Calculated properties

According to ωB97M-V/SMD//B3LYP-D4, transition state 2 of the GeH₂(SiH₃)-SiH₃ + OH⁻ reaction in aqueous solution (Ge–Si scission, cluster model of SiGe) (1 further explicit water, etchant at 1 mol/L, direct path with no adduct; at this point: H transfer) has an intrinsic atomic orbital partial charge on the central germanium atom of 0.63 e and a q_IAO(leaving Si) of 0.06 e. According to ωB97M-V/SMD//B3LYP-D4, the second intermediate in the aqueous cleavage of the Ge-Ge bond of GeH(OH)2-GeH3 (a cluster model of germanium) by water (helped by NH3) (3 further explicit waters, etchant at 1 mol/L, associative path; at this point: with the bond broken and a new group on the center) has an intrinsic atomic orbital partial charge on the central germanium atom of 1.49 e and a q_IAO(leaving Ge) of -0.38 e. According to ωB97M-V/SMD//B3LYP-D4, the third transition state in the aqueous cleavage of the Ge-Ge bond of GeH2-Ge on an edge of a ten-atom cage cut from germanium and capped with H, as on a (100) face (a cluster model of germanium) by F⁻ (3 further explicit waters, etchant at 1 mol/L, direct path with no adduct; at this point: Ge-F breaks and H transfer) has an intrinsic atomic orbital partial charge on the central germanium atom of 0.70 e and a q_IAO(leaving Ge) of -0.17 e. According to ωB97M-V/SMD//B3LYP-D4, the second intermediate in the aqueous oxidation of the Ge-Si bond of Ge(SiH3)(OH)2-SiH3 (a cluster model of SiGe) by HO2⁻ (2 further explicit waters, etchant at 1 mol/L, multistep oxidation; at this point: with the bond broken and nothing in its place) has an intrinsic atomic orbital partial charge on the central germanium atom of 0.36 e and a q_IAO(leaving Si) of 1.02 e. At the ωB97M-V/SMD//B3LYP-D4 level, the second intermediate in the aqueous cleavage of the Ge-Ge bond of Ge(GeH3)(OH)2-GeH3 (a cluster model of germanium) by OH⁻ (4 further explicit waters, etchant at 1 mol/L, associative path; at this point: with the bond broken and a new group on the center) shows an intrinsic atomic orbital partial charge on the central germanium atom of 1.34 e and a q_IAO(leaving Ge) of -0.38 e. At the ωB97M-V/SMD//B3LYP-D4 level, the third transition state in the aqueous cleavage of the Ge-Si bond of Ge(OH)3-SiH3 (a cluster model of SiGe) by NH2O⁻ (3 further explicit waters, etchant at 1 mol/L, associative path; at this point: H transfer) shows an intrinsic atomic orbital partial charge on the central germanium atom of 1.74 e and a q_IAO(leaving Si) of -0.04 e. According to ωB97M-V/SMD//B3LYP-D4, the intermediate in the aqueous cleavage of the Ge-Si bond of Ge(SiH3)2(OH)-SiH3 (a cluster model of SiGe) by HF2⁻ with NH4⁺ (3 further explicit waters, etchant at 1 mol/L, its parts already together, direct path with no adduct; at this point: with the bond broken and a new group on the center) has an intrinsic atomic orbital partial charge on the central germanium atom of 0.88 e, a q_IAO(leaving Si) of -0.27 e and a Wiberg bond order (WBO) of the new germanium–fluorine bond of 0.54.